First-principles data

HSE gives Pb₂Cd₂SnS₅ in I4mm, No. 107 (-0.5% (110) biaxial strain) a lattice constant a of 4.091 Å, a lattice constant c of 28.65 Å, a density of 6.362 g/cm³, a mean distance to the nearest neighbour of 2.664 Å, a shortest distance from Sn to its first shell of neighbours of 2.616 Å and a longest distance from Sn to its first shell of neighbours of 3.495 Å.
r²SCAN predicts that CrPt₉Cu₂ in P4/mmm, No. 123 (remark: doubtful) has an elastic constant C44 of 103.5 GPa, a Poisson's ratio (Hill average) of 0.346, a longitudinal speed of sound in a polycrystal of 4.375 km/s, a transverse speed of sound in a polycrystal of 2.124 km/s and an elastic Debye temperature of 291.1 K.
r²SCAN-L gives Ca₃Al₃Si₂TaO₁₄ in P321, No. 150 (remark: doubtful) a hole mass (harmonic mean over directions) of 3.129 m_e.
DFT-LDA predicts that an isolated sheet of lead(II) iodide (PbI₂) (strained +1% along both in-plane axes) has an electron affinity of 4.04 eV.
rev-vdW-DF2 predicts that HfSn₂S₄Se₂ in C2/m, No. 12 has a formation energy of -0.77 eV per atom.
mBEEF predicts that Sr₂IrPtSi₂ in P4̄m2, No. 115 ([100]–[001] shear strain: +5.4%) has a density of states within about 0.2 eV of the Fermi level of 0.274 states/eV per atom, an energy relative to the unstrained cell of 4.002 meV/atom and a shear stress of 0.931 GPa.
MACE-MPA-0+D3(BJ) (machine-learned potential) predicts that VHf₂Pt₂S₁₀ in P3̄m1, No. 164 has a volume of 19.1 Å³ per atom.
GGA-PBEsol predicts that TiIrCoAl in F4̄3m, No. 216 has a formation energy of -0.82 eV per atom.
rev-vdW-DF2 predicts that ScGe2BiTe5 in P3m1 (-3% biaxial strain in the (0001) plane) has a volume of 28.6 Å³ per atom.
r²SCAN+D3(BJ) gives C₆H₈B₂O₄ in P1̄, No. 2 (-1.2% (010) biaxial strain) (remark: doubtful) a hole mass (harmonic mean over directions) of 1.519 m_e.
GGA-PBEsol predicts that Mg₃HfSe₂Br₆ in P2₁/c, No. 14 has a volume of 27.8 Å³ per atom.
r²SCAN gives CdSnZn₂Te₄ in I4̄, No. 82 a median energy of the optical transitions of 3.903 eV.